DFT results

When Ta2C on ZnO(000-1) is calculated with r2SCAN, the interface energy per unit area is -2.54 J/m^2.
When a Sc5Si3/AlGaAs2(001) Schottky contact is calculated with r2SCAN, the interface energy per unit area is -0.46 J/m^2.
We ran r2SCAN on La4Rh3 on InGaAs2(001) and found that its interface energy per unit area is -1.49 J/m^2.
When Zn on AlAs(001) is calculated with r2SCAN, the interface energy per unit area is 0.62 J/m^2.
We ran r2SCAN on a WB2/N-terminated diamond(111) Schottky contact and found that its interface energy per unit area is 2.75 J/m^2.
We ran r2SCAN on a MgRh/Ge(111) Schottky contact and found that its interface energy per unit area is -0.21 J/m^2.
When a Zr3Ir/AlP(001) Schottky contact is calculated with r2SCAN, the interface energy per unit area is -0.11 J/m^2.
We ran r2SCAN on MgEr on β-Ga2O3(001) and found that its interface energy per unit area is -4.99 J/m^2.
We ran r2SCAN on WSi2 on AlP(001) and found that its interface energy per unit area is 2.04 J/m^2.
We ran r2SCAN on RhBi on AlGaN2(0001) and found that its interface energy per unit area is 1.85 J/m^2.
We ran r2SCAN on Zr2Pd on AlGaN2(0001) and found that its interface energy per unit area is -0.69 J/m^2.
We ran r2SCAN on V3Si on Si(001), with segregated Zn and found that its interface energy per unit area is 1.14 J/m^2.